compound  symmetry  case  theory  remark  result
HfFeIr2Co2Al2  P-4m2  -  r2SCAN-L  -  density of states within about 0.4 eV of the Fermi energy 0.404 states/eV per atom; spin polarisation in the vicinity of the Fermi level 3.48 %; largest local magnetic moment (spin contribution) 2.998 μ_B
Ti2In2N  R-3m  -  PBEsol  -  density of states within about 0.4 eV of the Fermi energy 0.522 states/eV per atom
Ag2Au  P-3m1  -  PBEsol  -  density of states within about 0.4 eV of the Fermi energy 0.264 states/eV per atom
TaMoIrRh  Pmmm  -  HSE06  -  density of states within about 0.4 eV of the Fermi energy 0.571 states/eV per atom
CoSi  C2/m  -  LDA  -  density of states within about 0.4 eV of the Fermi energy 0.580 states/eV per atom
Cr4CoRh  F-43m  (1,1) superlattice  HISS  -  density of states within about 0.4 eV of the Fermi energy 0.472 states/eV per atom
TaTiCo2Pt2Al2  P2/m  (2,2) superlattice  WC  -  density of states within about 0.4 eV of the Fermi energy 0.767 states/eV per atom
TiCuAu  P6/mmm  (2,2) superlattice  PBEsol  -  density of states within about 0.4 eV of the Fermi energy 0.731 states/eV per atom
NbSeS  P3m1  1 + 1 superlattice  r²SCAN  -  density of states within about 0.4 eV of the Fermi energy 0.532 states/eV per atom
TaMnNi2  I4/mmm  -  PBEsol  -  density of states within about 0.4 eV of the Fermi energy 0.790 states/eV per atom; spin polarisation in the vicinity of the Fermi level -16.97 %; largest local magnetic moment (spin contribution) 2.033 μ_B
TiAlB4  P6/mmm  (1,1) superlattice  r²SCAN  -  density of states within about 0.4 eV of the Fermi energy 0.229 states/eV per atom
TaTiCo2  Pmmm  (3,3) superlattice  PBEsol  doubtful  density of states within about 0.4 eV of the Fermi energy 1.134 states/eV per atom; spin polarisation in the vicinity of the Fermi level 8.36 %; largest local magnetic moment (spin contribution) 0.823 μ_B